Zn4SSe2Te (I-42m)
functional: SCAN0
remark: doubtful: the cell isn't fully relaxed
volume: 23 Å3/atom

Ru3Al2B2 (Cmmm)
functional: optB88-vdW
volume: 11 Å3/atom

ScGa3C3 (P63/mmc)
functional: GGA-PBEsol
volume: 12 Å3/atom

Ga2IBr (C2/m), -0.8% biaxial strain in the (001) plane
functional: r2SCAN+D3(BJ)
volume: 34 Å3/atom

SnSi3Te8 (C2)
functional: MACE-MPA-0 (machine-learned potential)
volume: 36 Å3/atom

TaWMo2Co12 (P-6m2), +2% biaxial strain in the (0001) plane
functional: MACE-MPA-0 (machine-learned potential)
volume: 12 Å3/atom

Ni6SiGe (R-3m), +1% uniaxial strain along [0001]
functional: MACE-MPA-0 (machine-learned potential)
volume: 11 Å3/atom

CuAu-ordered CuGaTe2
functional: mBEEF
volume: 27 Å3/atom